Computed values

Co3 Pd1 in Cmmm was studied in TPSS (remark: doubtful: it includes the strain energy of another functional's geometry), where its heat of formation equals 0.1 eV atom⁻¹.

Within DFT (LDA), As1 Ga4 N3 in P3m1 is found to have a heat of formation of -0.4 eV atom⁻¹.

Within vdW-DF-cx, C3 Ge1 Ta4 in P-43m (remark: doubtful: it includes the strain energy of another functional's geometry) is found to have a heat of formation of 0.2 eV atom⁻¹.

Ba1 Nb2 O6 Sr1 in P4/mmm was studied in MS2 (remark: doubtful: it includes the strain energy of another functional's geometry), where its heat of formation equals -3.0 eV atom⁻¹.

Within DFT (r2SCAN), Ge1 N8 Si3 Zn4 in P-4 (remark: doubtful: it includes the strain energy of another functional's geometry) is found to have a heat of formation of -0.8 eV atom⁻¹.

6H-CdI₂ in P3m1 was studied in SevenNet-l3i5+D3(BJ) (machine-learned potential), where its heat of formation equals -0.9 eV atom⁻¹. In experiments on CdI2 (CdI2 type, P-3m1), the formation enthalpy is -48 kcal/mol (298 K).

Within PBE+SOC, Ge1 Ti1 in I-4m2 is found to have a heat of formation of -0.3 eV atom⁻¹.

Within DFT (PBE), Mo3 P1 in I-42m (remark: doubtful: it includes the strain energy of another functional's geometry) is found to have a heat of formation of -0.4 eV atom⁻¹.